Computed values

MACE-MPA-0 (machine-learned potential) predicts that Pb2MgIrO6 [Fm-3m] (remark: without LO-TO splitting) has a highest Γ-point phonon frequency of 699 cm⁻¹. DFT (r2SCAN) predicts that rhombohedral GaLaO₃ (ε_biax = +1.2% in the (0001) plane) (remark: without LO-TO splitting) has a highest Γ-point phonon frequency of 695 cm⁻¹.